DFT results

PBE run on beta-AlGaO3, (100)-oriented surface, 15.7-Å-thick slab finished: surface energy = 0.61 J m⁻²
optB86b-vdW run on cubic nickel oxide, (110)-oriented surface, 4.5-Å-thick slab (remark: not the ground state) finished: spin polarisation of the electronic states near the Fermi level = 0.51 %
HSE06@PBE run on CdI2-type hafnium diselenide, 2D sheet, number of layers: 1 finished: ionization potential = 5.91 eV
revTPSS run on CsCNS [Pnma, #62], (100)-oriented surface, 7.9-Å-thick slab finished: electron affinity χ = 1.07 eV
r2SCAN+rVV10 run on boron nitride [P-6m2, #187], 2D sheet, 5-layer finished: harmonic mean of the directional hole effective masses = 2.844 m_e
MS2 run on LiB4Ge [Pmmm, #47] finished: DOS near EF (about ±0.4 eV) = 0.247 states/eV per atom
r2SCAN run on Zr2N [P42/mnm, #136] finished: atomic volume = 16.2 Å3/atom
r2SCAN run on In4N3P [Pmm2, #25], Hg at the In position (HgIn) (next to 4 N), dopant: Hg, 25% finished: calculated gap between the highest occupied and lowest unoccupied levels = 0.000 eV